First-principles data

1. reaction Al(acac)(CH3)* → Al(CH3)* + acac* on Al-terminated θ-CuAl2(001), acac: acetylacetonate: rev-vdW-DF2 (remark: the surface itself rearranges) stretched Al-O bond length in the TS geometry (bond breaking) 2.52 Å, ν‡ (magnitude of the imaginary frequency, fixed slab) 114 cm-1, ZPVE correction to the forward barrier height -0.04 eV
2. pair of neutral Ca atoms in vacuum, lowest electronic state found: scalar-relativistic r2SCAN highest occupied orbital eigenvalue εH at 1.8 Å -2.22 eV, highest occupied orbital eigenvalue εH at 2 Å -2.69 eV, highest occupied orbital eigenvalue εH at 2.2 Å -2.89 eV, highest occupied orbital eigenvalue εH at 2.4 Å -2.83 eV, highest occupied orbital eigenvalue εH at 2.6 Å -2.69 eV, highest occupied orbital eigenvalue εH at 2.8 Å -3.10 eV
3. the gas-phase dissociative ionization e⁻ + OCH2CF3 → CF3CH2⁺ (rearranged) + O + 2 e⁻, parent molecule: 2,2,2-trifluoroethoxyl radical: PBE0-D3(BJ)//ωB97X-D3(BJ) (remark: not checked against measurements) thermochemical onset at 0 K 12.86 eV
4. adlayer of NiCp on Ni-terminated δ-Ni2Si(100) (axes b < a < c), 1.57 nm² cell: RPBE//rev-vdW-DF2 (remark: not checked against measurements) average formation energy per adsorbed species at 5.7 per square nanometre, referred to solid nickel and the gases CH₄ and H₂ 7.56 eV